Computed values

Calculations on AgZn3 (P-6m2) with r²SCAN yield a mean Bader charge (Ag) of -0.19 e and a mean Bader charge (Zn) of 0.06 e.

With r²SCAN, we obtain for Lu$_4$Sr$_3$O$_9$ (R32) a mean Bader charge (Sr) of 1.59 e, a mean Bader charge (Lu) of 2.13 e and a mean Bader charge (O) of -1.48 e.

With r²SCAN, we obtain for CuPt$_2$Ca$_8$ (Cm) a mean Bader charge (Ca) of 1.10 e, a mean Bader charge (Pt) of -3.25 e and a mean Bader charge (Cu) of -2.34 e.

With r²SCAN, we obtain for GaAu$_6$Ge (P-1) a mean Bader charge (Au) of -0.22 e, a mean Bader charge (Ga) of 0.77 e and a mean Bader charge (Ge) of 0.53 e.

Calculations on Co$_2$Hf$_4$AsP (Pm) with r²SCAN yield a mean Bader charge (Hf) of 1.53 e, a mean Bader charge (Co) of -1.48 e, a mean Bader charge (As) of -1.52 e and a mean Bader charge (P) of -1.65 e.

Calculations on Sc$_3$N$_2$S (P6$_3$/mmc) with r²SCAN yield a mean Bader charge (Sc) of 1.77 e, a mean Bader charge (N) of -1.96 e and a mean Bader charge (S) of -1.39 e.

With r²SCAN, we obtain for CoGa (P21) a mean Bader charge (Co) of -0.22 e and a mean Bader charge (Ga) of 0.22 e.

Calculations on AgNi$_4$La$_2$Sb$_3$ (P-4m2) with r²SCAN yield a mean Bader charge (La) of 1.55 e, a mean Bader charge (Ni) of -0.36 e, a mean Bader charge (Ag) of -0.31 e and a mean Bader charge (Sb) of -0.45 e.

Calculations on V$_4$Ba$_3$O$_{13}$ (C2/c) with r²SCAN yield a mean Bader charge (Ba) of 1.69 e, a mean Bader charge (V) of 2.24 e and a mean Bader charge (O) of -1.08 e.

With r²SCAN, we obtain for BaZnBe$_2$B$_2$O$_6$F$_2$ (P-3) a mean Bader charge (Ba) of 1.71 e, a mean Bader charge (Zn) of 1.42 e, a mean Bader charge (Be) of 1.77 e, a mean Bader charge (B) of 2.42 e, a mean Bader charge (O) of -1.62 e and a mean Bader charge (F) of -0.89 e.

Calculations on NaLa6OsI12 (R-3) with r2SCAN+rVV10 yield a mean Bader charge (Na) of 0.86 e, a mean Bader charge (La) of 1.63 e, a mean Bader charge (Os) of -2.42 e and a mean Bader charge (I) of -0.69 e.

Calculations on Mo2OF8 (C2/m) with r2SCAN+U+rVV10 yield a mean Bader charge (Mo) of 2.89 e, a mean Bader charge (O) of -0.93 e and a mean Bader charge (F) of -0.61 e.